DFT results

When the reaction GeH4(g) + H* → GeH3* + H2(g) (exchange with a surface group; the molecule's Ge atom gives one of its own H atoms to the leaving group, and takes the surface's) at a surface Ge atom next to Si on H-covered Si(001)-2×1 (2.36 nm² cell) is calculated with HSE06-D3(BJ)//r2SCAN+rVV10 (remark: not checked against measurements), the ΔE_ads before reaction (negative if bound) is -0.30 eV, the energy of reaction between isolated reactants and isolated products is -0.53 eV, the reaction energy ΔE, separated reactants → adsorbed products (before desorption) is -0.57 eV and the desorption energy of the volatile product is 0.04 eV.

When the reaction O-H* + Hf(NMe2)4 → O-Hf(NMe2)3* + HNMe2 (first ligand exchange) on hydroxylated monoclinic ZrO2(-111) with 4.5 bridging OH/nm² (lateral cell area of 1.33 nm²) is calculated with r2SCAN+rVV10 (remark: not checked against measurements), the ΔE_ads before reaction (negative if bound) is -2.99 eV, the energy of reaction between isolated reactants and isolated products is -2.75 eV, the E_rxn at the most stable site found (separated products vs. separated reactants) is -3.19 eV, the reaction energy ΔE, separated reactants → adsorbed products (before desorption) is -3.36 eV and the desorption energy of the volatile product is 0.61 eV.

We ran HSE06-D3(BJ)//r2SCAN+rVV10 on the reaction SiH4(g) + H* → SiH3* + H2(g) (exchange with a surface group; the molecule's Si atom gives one of its own H atoms to the leaving group, and takes the surface's) at a surface Si atom on H-terminated Si(110) (lateral cell area of 1.25 nm²) (remark: not checked against measurements) and found that its ΔE_ads before reaction (negative if bound) is -0.20 eV, its energy of reaction between isolated reactants and isolated products is -0.19 eV, its reaction energy ΔE, separated reactants → adsorbed products (before desorption) is -0.22 eV and its desorption energy of the volatile product is 0.03 eV.

When the reaction Ga(CH3)3(g) → Ga(CH3)2* + CH3* (dissociative adsorption; Ga(CH3)2 goes to the As atom and CH3 to the Ga atom) at a threefold atom at the trench's edge and the dimer atom that it bears (bare Ga and bare As) on adsorbate-free GaAs(001)-β2(2×4) (lateral cell area of 2.55 nm²) is calculated with RPBE//r2SCAN+rVV10 (remark: not checked against measurements), the ΔE_ads before reaction (negative if bound) is 0.20 eV and the energy change on going from the separated reactants to the product is -0.39 eV.

When the ligand transfer F* + SiCl2(CH3)2 → Cl* + SiFCl(CH3)2, which hands Cl to a top Sc atom (originally bonded to 5 F) on five-coordinate site of ScF3(100) (A = 1.62 nm² per surface cell) is calculated with RPBE//r2SCAN+rVV10 (remark: not checked against measurements), the adsorption energy of the reactant in the initial state, negative when bound is 0.05 eV, the E_rxn, isolated reactants to isolated products is -0.09 eV, the reaction energy before product desorption, relative to the separated reactants is -0.07 eV and the energy to desorb the gaseous product is -0.02 eV.

We ran RPBE//r2SCAN+rVV10 on the etch step (*O)2SiF2 + HBr(g) → (*O)SiBrF2 + *OH (HBr breaking the Si-O back bond; once the site has reacted with 1 HF) on amorphous SiO2 with a surface OH concentration of 4.1 × 10¹⁴ cm⁻² (cleavage of the 1.61 Å bond of the Si initially coordinated by F at 1.57 and 1.58 Å and O at 1.60 and 1.61 Å, cell area 1.45 nm²) (remark: not checked against measurements; one patch of a glass that a learned potential made; one site of one small amorphous model; the surface is metastable, as it has a lower form) and found that its energy of adsorption before reaction (negative = favourable) is 0.00 eV, its E_rxn (product minus isolated reactants) is 0.12 eV and its energy change on forming the product from the separated reactants at the most favourable site identified is 0.08 eV.

When the reaction O-InMe2* + H2O → O-InMe(OH)* + CH4 (co-reactant's ligand exchange; following O-H* + InMe3 → O-InMe2* + CH4; the grafted In is bonded to one O and one OH of the surface) on hydroxylated bixbyite In2O3(111), with 3.4 bridging OH per nm² (1.78 nm² cell) is calculated with RPBE//r2SCAN+rVV10 (remark: not checked against measurements), the ΔE_ads before reaction (negative if bound) is -0.48 eV, the energy of reaction between isolated reactants and isolated products is -0.97 eV, the reaction energy ΔE, separated reactants → adsorbed products (before desorption) is -0.86 eV and the desorption energy of the volatile product is -0.11 eV.

We ran ωB97M-V//r2SCAN+rVV10 on the reaction SiH2(g) + CH3* → CH2(SiH3)* (insertion in a surface bond) at a surface C atom on otherwise H-terminated 4H-SiC(000-1) (H on an adjacent C, 0.98 nm² surface cell) (remark: not checked against measurements; a structure isn't fully relaxed) and found that its ΔE_ads before reaction (negative if bound) is -0.38 eV and its energy change on going from the separated reactants to the product is -2.24 eV.